tetragonal NiSe (P4₂/mmc), ε_[001] = +1.5%, uniaxial | DFT (LDA) (remark: doubtful: the average over energy may be far from the value at the Fermi level itself, and can even change the other way) | electronic DOS in a window of about ±0.2 eV centered on the Fermi energy 0.717 states/eV per atom